Simulation summary

When C10H10F2S2 (P-1) is calculated with r2SCAN+rVV10, the mean Bader effective charge Q_B of C is 0.08 e, the mean Bader effective charge Q_B of H is 0.06 e, the mean Bader effective charge Q_B of S is 0.00 e and the mean Bader effective charge Q_B of F is -0.69 e.
We ran r2SCAN+U on Ra2NiTe3O12 (R-3m) and found that its mean Bader effective charge Q_B of Ra is 1.74 e, its mean Bader effective charge Q_B of Ni is 1.41 e, its mean Bader effective charge Q_B of Te is 3.44 e and its mean Bader effective charge Q_B of O is -1.27 e.
We ran r2SCAN+rVV10 on Ra3PI2 (C2/m) and found that its mean Bader effective charge Q_B of Ra is 1.31 e, its mean Bader effective charge Q_B of P is -2.04 e and its mean Bader effective charge Q_B of I is -0.94 e.
We ran DFT-r2SCAN on hexagonal CoPd2Pt6 (P-6m2, hexagonal) and found that its mean Bader effective charge Q_B of Co is 0.57 e, its mean Bader effective charge Q_B of Pd is 0.09 e and its mean Bader effective charge Q_B of Pt is -0.12 e.
We ran DFT-r2SCAN on BaSr2Au2 (P21/m) and found that its mean Bader effective charge Q_B of Ba is 1.06 e, its mean Bader effective charge Q_B of Sr is 1.23 e and its mean Bader effective charge Q_B of Au is -1.76 e.
When tetragonal Ag4Se (I4/m, tetragonal) is calculated with DFT-r2SCAN, the mean Bader effective charge Q_B of Ag is 0.14 e and the mean Bader effective charge Q_B of Se is -0.54 e.
We ran r2SCAN+rVV10 on C8H11N3O4Zn (P-1) and found that its mean Bader effective charge Q_B of Zn is 1.37 e, its mean Bader effective charge Q_B of C is 0.75 e, its mean Bader effective charge Q_B of O is -1.27 e, its mean Bader effective charge Q_B of N is -1.31 e and its mean Bader effective charge Q_B of H is 0.15 e.
We ran r2SCAN+U on MgMn2(BO3)2 (R3) and found that its mean Bader effective charge Q_B of Mg is 1.76 e, its mean Bader effective charge Q_B of Mn is 1.55 e, its mean Bader effective charge Q_B of B is 2.41 e and its mean Bader effective charge Q_B of O is -1.61 e.
We ran r2SCAN+rVV10 on hexagonal BaSnAsO (P63mc, hexagonal) and found that its mean Bader effective charge Q_B of Ba is 1.49 e, its mean Bader effective charge Q_B of Sn is 0.89 e, its mean Bader effective charge Q_B of As is -1.02 e and its mean Bader effective charge Q_B of O is -1.36 e.
We ran DFT-r2SCAN on hexagonal Hf5Ge3 (P63/mcm, hexagonal) and found that its mean Bader effective charge Q_B of Hf is 1.13 e and its mean Bader effective charge Q_B of Ge is -1.88 e.
When orthorhombic Sr6MgAg2 (Immm, orthorhombic) is calculated with DFT-r2SCAN, the mean Bader effective charge Q_B of Sr is 0.97 e, the mean Bader effective charge Q_B of Mg is -1.94 e and the mean Bader effective charge Q_B of Ag is -1.94 e.
When triclinic CsLiFe2Cl6 (P1, triclinic) is calculated with r2SCAN+U+rVV10, the mean Bader effective charge Q_B of Cs is 0.88 e, the mean Bader effective charge Q_B of Li is 0.90 e, the mean Bader effective charge Q_B of Fe is 1.31 e and the mean Bader effective charge Q_B of Cl is -0.73 e.